{"formula": "hydrogen-covered silicon (001)-2×1 surface with its in-plane lattice parameter changed by +3.0%", "case": "reaction H* + H* → H2(g) (recombinative desorption; both atoms leave one Si atom) with both atoms from the first of two neighbouring top atoms that aren't dimerised (SiH-H and SiH-H), 2.51 nm² cell", "xc": "r²SCAN+rVV10", "remark": "not checked against measurements; includes a rearrangement after desorption", "product desorption energy [eV]": -0.10}
{"formula": "otherwise clean Si(001)-(2×1) with one subsurface Ge atom directly below the reaction site", "case": "reaction H* + H* → H2(g) (recombinative desorption) at neighbouring atoms of two dimers in one row (Si-H and Si-H), 2.36 nm² cell", "xc": "HSE06-D3(BJ)//r²SCAN+rVV10", "remark": "not checked against measurements; a bare dimer is flat rather than buckled in some state; includes a rearrangement after desorption", "product desorption energy [eV]": -0.23}
{"formula": "a-SiO2 (4.1 Si-CH3/nm²)", "case": "etch step (*O)3Si(CH3) + HF(g) + HF(g) → (*O)2SiF(CH3) + *OH + HF(g) (HF breaking the Si-O back bond, with a second HF as the proton's relay), at the Si that starts bonded to O at 1.62, O at 1.64, O at 1.67 and C at 1.85 Å, whose 1.62 Å bond breaks, 1.45 nm² cell", "xc": "r²SCAN+rVV10", "remark": "not checked against measurements; a better way to the gas may need less; may include the release of crowding strain; one patch of a glass that a learned potential made; one site of one small amorphous model", "desorption energy of the gas-phase product [eV]": 0.40}
{"formula": "unmodified (001) face of monoclinic-phase HfO2", "case": "etch step *Hf + *OH + HF(g) → *Hf-F + H2O(g) (HF turning OH into H2O; once the site has reacted with 1 HF), 1.06 nm² cell", "xc": "RPBE//r²SCAN+rVV10", "remark": "not checked against measurements; a better way to the gas may need less; the surface is metastable, as it has a lower form", "E_des of the gaseous product [eV]": 1.05}
{"formula": "amorphous Al2O3 with 7.2 OH per nm²", "case": "reaction Ru(cymene)(chd) → Ru(cymene)* + chd (Ru(cymene)(chd) = (1,3-cyclohexadiene)(p-cymene)ruthenium), 1.11 nm² cell", "xc": "r²SCAN+rVV10", "remark": "not checked against measurements; one patch of a glass that a learned potential made; other bonds change too; the adsorbed product is no minimum; the slab has a lower form", "by-product desorption energy [eV]": 0.99}
{"formula": "Pt(111) with a terrace F density of 0.9 per nm²", "case": "etch step *PtF4 + *F → PtF5(g) (the Pt is an adatom, and takes F from the terrace), 1.07 nm² cell", "xc": "RPBE//r²SCAN+rVV10", "remark": "not checked against measurements; its electronic state is in doubt; the open-shell product is less sure", "E_des of the gaseous product [eV]": 2.06}
{"formula": "beta-Si3N4 (0001) surface, 6.0 NH2/nm² + 6.0 NH/nm²", "case": "reaction N-H* + Hf(NEtMe)4 → N-Hf(NEtMe)3* + HNEtMe (first ligand exchange), 1.50 nm² cell", "xc": "ωB97M-V//r²SCAN+rVV10", "remark": "not checked against measurements; includes a rearrangement after desorption", "product desorption energy [eV]": -0.01}
{"formula": "Ge(001)-(2×1):H", "case": "reaction H* + H* → H2(g) (recombinative desorption; both atoms leave one Ge atom) with both atoms from the first of two neighbouring top atoms that aren't dimerised (GeH-H and SnH-H), 2.56 nm² cell", "xc": "r²SCAN+rVV10", "remark": "not checked against measurements; includes a rearrangement after desorption", "product desorption energy [eV]": -0.22}
{"formula": "otherwise clean 2×1-reconstructed Si(001) with one P atom at the closest like top site that shares no bond with the site", "case": "reaction H* + H* → H2(g) (recombinative desorption) at neighbouring atoms of two dimers in one row (Si-H and Si-H), 2.36 nm² cell", "xc": "HSE06-D3(BJ)//r²SCAN+rVV10", "remark": "not checked against measurements; a bare dimer is flat rather than buckled in some state; includes a rearrangement after desorption", "product desorption energy [eV]": -0.15}